Ba2 Li1 Pd1 in R3m; r2SCAN+rVV10; bulk modulus: 15 GPa
Ho2Be2GeO7 in P-421m; r2SCAN+rVV10; shear modulus: 92 GPa; Young's modulus: 235 GPa
Ca3Au in Pnma; r2SCAN+rVV10, for the best-conducting or the mean polarisation; energy of the lowest plasmon for the best-conducting or the mean polarisation: 3.97 eV
SrNb2O4 in Pbcm, (010) surface; r2SCAN+rVV10; ionization energy: 2.52 eV
BiNiO(AsO4) in P-1; HSE06, on the structure from r2SCAN+U, of the electrons alone, at long wavelengths; birefringence: 0.095; refractive index: 2.031
Al1 C2 Li1 N4 in Pbcn; DFT-r2SCAN; density: 2.39 g/cm³; energy above competing phases: -3 meV/atom; cohesive energy: 5.60 eV/atom
Fe6 In1 N2 Zn1 in R3̄m; DFT-r2SCAN; volume: 11.6 Å³/atom
Be1 Hg1 S2 in I4̄2d; DFT-r2SCAN; electronic permittivity: 6.67; lowest optical vibration at Γ: 46 cm⁻¹; highest vibration at Γ, with the longitudinal shift: 567 cm⁻¹; mean frequency of the polar vibrations: 82 cm⁻¹